DFT results

DFT (r2SCAN) predicts that a Zn atom (bonded to 4 O; 3.65 Å from the defect) at an O vacancy (charge +2; the missing O was bonded to 3 In and 1 Zn; nearest metals Zn at 1.7 Å, In at 2.6 Å, In at 2.7 Å, In at 2.8 Å and Zn at 3.2 Å) in amorphous In-Zn oxide (In:Zn = 1:3) (remark: such values missed their lab check; a learned potential made the glass; includes a lasting rearrangement of the glass; the sign means little, as η is near 1) has a quadrupole coupling C_Q of ⁶⁷Zn of 15.4 MHz and a field-gradient asymmetry η of 0.98.
r2SCAN with semicore states gives a Zn atom (bonded to 4 O at 1.95 to 2.01 Å) in amorphous In-Ga-Zn oxide (In:Ga:Zn = 4:2:3) (defect-free, quenched sample 4) (remark: such values missed their lab check; a learned potential made the glass; the sign means little, as η is near 1) a quadrupole coupling C_Q of ⁶⁷Zn of -15.6 MHz.
DFT (r2SCAN) predicts that a Zn atom (bonded to 4 O; 2.89 Å from the defect) at interstitial H (charge -1; as H on metal; nearest metals In at 1.9 Å, In at 2.0 Å, In at 2.7 Å, Zn at 2.9 Å and In at 3.2 Å) in a-In–Ga–Zn–O with cation ratio In:Ga:Zn = 3:1:1 (remark: such values missed their lab check; a learned potential made the glass; usually not the lowest form at this charge; includes a lasting rearrangement of the glass) has a quadrupole coupling C_Q of ⁶⁷Zn of 16.0 MHz and a field-gradient asymmetry η of 0.59.
DFT (r2SCAN) gives a Zn atom (bonded to 4 O; 3.58 Å from the defect) at interstitial H (charge -1; as H on metal; nearest metals Zn at 1.6 Å, Ga at 2.4 Å, Zn at 2.8 Å, Zn at 2.9 Å and Zn at 3.0 Å) in amorphous In-Ga-Zn oxide (In:Ga:Zn = 1:3:6) (remark: such values missed their lab check; a learned potential made the glass; usually not the lowest form at this charge) a quadrupole coupling C_Q of ⁶⁷Zn of 32.5 MHz and a field-gradient asymmetry η of 0.15.
LAK on r2SCAN geometries predicts that a Zn atom (bonded to 4 O; 2.47 Å from the defect) at interstitial H (charge +1; as a hydroxyl; nearest metals Zn at 2.5 Å, Zn at 2.5 Å, Zn at 2.5 Å, Ga at 3.2 Å and Ga at 3.2 Å) in a-In–Ga–Zn–O with cation ratio In:Ga:Zn = 1:2:1 (remark: such values missed their lab check; a learned potential made the glass) has a quadrupole coupling C_Q of ⁶⁷Zn of 24.7 MHz.
LAK on r2SCAN geometries gives a Zn atom (bonded to 4 O at 1.92 to 2.07 Å) in amorphous InGaZnO4 of low density (4.75 g/cm³) (defect-free, quenched sample 4) (remark: such values missed their lab check; a learned potential made the glass) a quadrupole coupling C_Q of ⁶⁷Zn of 33.6 MHz.
LAK on r2SCAN geometries predicts that a Zn atom (bonded to 4 O; 3.78 Å from the defect) at an O vacancy holding one H (charge -1; as H on metal; the missing O was bonded to 1 In, 1 Ga and 2 Zn; nearest metals In at 1.7 Å, In at 2.1 Å, Zn at 2.2 Å, Ga at 2.7 Å and Zn at 3.2 Å) in a-In–Ga–Zn–O with cation ratio In:Ga:Zn = 1:1:2 (remark: such values missed their lab check; a learned potential made the glass; metals trap two of the electrons, and in HSE06 such forms are almost never as stable as charge +1; includes a lasting rearrangement of the glass) has a quadrupole coupling C_Q of ⁶⁷Zn of -24.5 MHz.
LAK on r2SCAN geometries gives a Zn atom (bonded to 4 O; 3.55 Å from the defect) at an O vacancy holding one H (charge +1; as H on metal; the missing O was bonded to 2 Ga and 2 Zn; nearest metals Ga at 1.8 Å, Zn at 2.0 Å, Ga at 2.5 Å, Zn at 2.7 Å and Zn at 2.9 Å) in amorphous Ga-Zn oxide (Ga:Zn = 1:1) (remark: such values missed their lab check; a learned potential made the glass) a quadrupole coupling C_Q of ⁶⁷Zn of -18.7 MHz.